WSi₂ (space group I4/mmm, #139), cobalt substitutional on silicon / RPBE + defect scattering theory (remark: not checked against measurements; only the initial slope, as a whole at.% may add far less; may not be converged with the cell's size; spin-orbit coupling would change it; the functionals differ widely) / direction-averaged residual resistivity per atomic percent in the dilute limit 182 μΩ cm per at.%
Pd₂Al₃ (space group P3̄m1, #164), chlorine displaced off-center from the aluminum lattice site, the 1a Al site / r2SCAN + defect scattering theory (remark: not checked against measurements) / direction-averaged residual resistivity per atomic percent in the dilute limit 23.7 μΩ cm per at.% / specific residual resistivity along the a axis (dilute limit) 19.7 μΩ cm per at.% / residual resistivity increase per at.% of defects along [001], dilute limit 31.9 μΩ cm per at.%
NiSi₂ (space group Fm3̄m, #225), interstitial oxygen / r2SCAN + defect scattering theory (remark: not checked against measurements; the real crystal may never be dilute in its defects) / residual resistivity per atomic percent in the dilute limit 25.4 μΩ cm per at.%
TiSi₂ (space group Cmcm, #63), oxygen displaced off-center from the silicon lattice site, the 4c Si site whose nearest neighbor is Si at 2.38 Å / PBEsol + defect scattering theory (remark: not checked against measurements) / direction-averaged residual resistivity per atomic percent in the dilute limit 38.0 μΩ cm per at.%